Simulation summary

K2TiF6 (Fm-3m) was studied in B3PW91, where its calculated electronic band gap equals 7.48 eV.
tetragonal NaLiSrSiO4 (I-4, No. 82) was studied in PBEsol, where its CBM effective mass equals 0.44 m_0.
Within HISS, tetragonal CuPdAs (P4/nmm, No. 129) is found to have a calculated electronic band gap of 0.00 eV.
orthorhombic K2Li2TeSe (Pmc21, No. 26) was studied in PBEsol, where its CBM effective mass equals 0.25 m_0.
Within PBEsol, tetragonal CdZn4STe4 (I-4, No. 82) (in the MgZn4STe4 lattice) (remark: doubtful) is found to have a relative permittivity εr (electronic contribution, averaged over directions) of 8.702 and a n∞ (orientational average) of 2.950.
Within r2SCAN+D3(BJ), monoclinic TiNbSe4 (P2/m, No. 10) (remark: without LO-TO splitting) is found to have a top zone-centre optical mode of 315 cm-1.
B2 AuZn was studied in HSE06, where its formation energy from the elements equals -0.25 eV atom⁻¹. When it is measured, the formation enthalpy is -46.1 kJ/mol (298 K).
Mg2CdZnS4 (Amm2) was studied in PBEsol, where its highest zone-center phonon frequency of the computed cell equals 358.1 cm-1.
K2HfTeO6 (Fm-3m) was studied in r2SCAN, where its average volume per atom equals 12.8 A^3/atom.
D019 Ni3Sn (+1.6% (10-10) biaxial strain) was studied in PBEsol, where its DOS within ~0.2 eV of EF equals 0.625 states/eV per atom, its total energy per atom referenced to zero strain equals 6.423 meV/atom and its average in-plane stress (tensile positive) equals 4.983 GPa.
tetragonal MgCdPbZnSe4 (I-4, No. 82) (+1% [110] uniaxial strain) was studied in r2SCAN, where its average volume per atom equals 28.8 A^3/atom.
Within HSE06, trigonal InAl3N4 (P3m1, No. 156) is found to have a calculated electronic band gap of 2.59 eV.